DFT results

According to mBEEF, a Sb atom occupying a P lattice site (site 3 of 4) in AlB₃P₄ (R3m, rhombohedral) (1-in-16 replacement) (remark: doubtful: it includes the strain energy of another functional's geometry) has a substitution energy of 2.7 eV.

According to HISS, Cu₂CoRuTi₄ (P4mm, tetragonal) has a density of states within about 0.2 eV of the Fermi level of 0.436 states/eV per atom, a spin polarisation near the Fermi level of 9.13 % and a largest spin moment on one atom of 1.956 μB.

At the hybrid DFT (HSE06) level, the (010) surface of La3Pt4Ge2 (C2/m) (4.3 Å film) shows a work function of 3.2 eV.

According to HLE16, Ga₄InSb₅(100) (Imm2, orthorhombic) (8.8 Å thin film) has an electron affinity of 4.6 eV.

According to hybrid DFT (HSE06), a Ni atom occupying a Sb lattice site in rhombohedral Sb₂Te₃ (R3̄m, rhombohedral) (1-in-14 replacement) (remark: doubtful: the k-mesh, or the interpolation on it, may be too coarse) has a net spin moment of the cell of 3 μB.

According to HSE12s, a Sn atom occupying a Bi lattice site (site 1 of 2) in BiCaO₃ (R3, rhombohedral) (1-in-6 replacement) (remark: doubtful: the cell isn't fully relaxed) has a theoretical widest gap near the Fermi level of 1.541 eV, a theoretical gap between filled and empty levels of 1.086 eV, a net spin moment of the cell of 1 μB and a largest spin moment on one atom of 0.181 μB.

At the r²SCAN-L level, a Cu atom occupying a Zn lattice site in ZnBa₂Si₃ (Fmmm, orthorhombic) (1-in-4 replacement) (remark: doubtful: it includes the strain energy of another functional's geometry) shows a substitution energy of -0.1 eV.

At the v2-sregTM level, Pt substituting for Fe in Hf3Fe2Cu (P4/mmm) (1 in 8) shows a density of states within about 0.4 eV of the Fermi level of 0.682 states/eV per atom and a spin polarisation near the Fermi level of 16.20 %.

At the DFT (r2SCAN) level, a neutral Ge-on-Ni antisite (site 4 of 5) in VNi14Ge (P4/mmm) (32-atom cell) (remark: doubtful) shows a density of states within about 0.4 eV of the Fermi level of 0.947 states/eV per atom, a spin polarisation near the Fermi level of -55.50 %, a net spin moment of the cell of 10.04 μB and a largest spin moment on one atom of 0.891 μB.

According to DFT (PBEsol), Pd₈Si₂S (C2/m, monoclinic) has a volume of 14 Å³/atom.

According to DFT (LDA), a Te atom occupying an I lattice site (next to 1 Li and 2 Sc) in ScLiI₄ (C2/m, monoclinic) (1-in-24 replacement) has a net spin moment of the cell of 1 μB and a largest spin moment on one atom of 0.281 μB.

According to DFT (PBEsol), the (010) surface of Sr2IrGa2 (C2/m) (4.3 Å film) has a mean distance to the nearest neighbour of 2.650 Å, a distance between the film's outermost nuclei of 4.023 Å and a shortest distance between two atoms of 2.407 Å.

According to DD-RSH-CAM, CuNa₄KO₂Se (P4/mmm, tetragonal) has a theoretical widest gap near the Fermi level of 3.923 eV and a theoretical gap between filled and empty levels of 3.923 eV.

According to rVV10, the neutral Mo vacancy (next to 2 S and 4 Te) in Mo₃WS₄Te₄ (Pmm2, orthorhombic) (24-atom host supercell, chemical potentials taken from the elemental phases) has a defect formation energy of 3.3 eV.

According to hybrid DFT (HSE06), an Ir atom occupying a Rh lattice site (14-fold site) in Al₄NiRh₃ (P4/mmm, tetragonal) (1-in-12 replacement) has a density of states within about 0.4 eV of the Fermi level of 0.238 states/eV per atom.

At the DFT (r2SCAN) level, NiY₂Ge₃ (P6/mmm, hexagonal) shows a lattice constant a of 8.151 Å and a lattice constant c of 4.085 Å.

According to DFT (r2SCAN), Ir₂CaO₆(101̄1) (P3̄1m, trigonal) (9.9 Å thin film) (remark: doubtful) has an ionization energy of 5.4 eV.

According to hybrid DFT (HSE06), In₂Co(101) (I4/mcm, tetragonal) (4.2 Å thin film) has a theoretical smallest direct gap of 0.339 eV.

According to SOGGA, AgAl6 (R-3m) has a density of states within about 0.4 eV of the Fermi level of 0.337 states/eV per atom.

According to DFT (r2SCAN), a neutral Pt interstitial in PtAu4 (I4/m) (30-atom cell, Pt-rich) has a defect formation energy of 3.5 eV.

At the DFT (r2SCAN) level, CrLaCl₅F (I4mm, tetragonal) (remark: doubtful: the cell and its end members may not have kept one structure) shows an energy of mixing from LaCrF6 and LaCrCl6 in the Fm-3m structure of 5.789 meV/atom.

At the DFT (PBEsol) level, neutral antisite Te on the Se sublattice (site 4 of 4) in Zn₃Mg₂Se₄Te (R3m, rhombohedral) (supercell of 40 atoms) shows a theoretical widest gap near the Fermi level of 0.575 eV and a theoretical gap between filled and empty levels of 0.575 eV.

According to DFT (r2SCAN), V6Zn2N (P4/mmm) has a volume of 12 Å³/atom.

According to HSE06+D3, a sheet of InSiS3 (C2/m) (1 layer) (remark: doubtful: this method may have relaxed the cell to another structure than the given one) has a theoretical smallest direct gap of 2.172 eV and a hole mass (harmonic mean over directions) of 0.774 m_e.

According to DFT (PBEsol), CoRuMnV (F4̄3m, cubic) (remark: without LO-TO splitting) has a top optical phonon of 252 cm-1.

According to r²SCAN+rVV10, a W atom occupying a Ti lattice site in geikielite (TiMgO₃) (R3̄, rhombohedral) (1-in-8 replacement) has a net spin moment of the cell of 2 μB.

At the DFT (r2SCAN) level, a sheet of PtTeCl2 (P-1) (1 layer) shows an ionization energy of 7.1 eV.

According to rVV10, a F atom occupying an O lattice site (site 2 of 3) in Sn₅O₆ (P2₁/c, monoclinic) (1-in-24 replacement) has a substitution energy of 0.3 eV.

At the r²SCAN+D3(BJ) level, a neutral Mg-on-Pd antisite (site 1 of 3) in Ba2MgPd4In3 (P-4m2) (30-atom cell, from the pure elements) (remark: doubtful: it includes the strain energy of another functional's geometry) shows a defect formation energy of 1.0 eV.

According to DFT (LDA), In₅P₂AsSb₂(100) (Imm2, orthorhombic) (6.5 Å thin film) has an ionization energy of 5.1 eV.

According to DFT (r2SCAN), In₃Se₄(110) (C2/m, monoclinic) (7.6 Å thin film) has a density of states within about 0.2 eV of the Fermi level of 0.300 states/eV per atom.

According to WC, neutral antisite Si on the Sn sublattice in Nb₄C₂SiSn (P6̄m2, hexagonal) (supercell of 32 atoms) has a density of states within about 0.4 eV of the Fermi level of 0.473 states/eV per atom.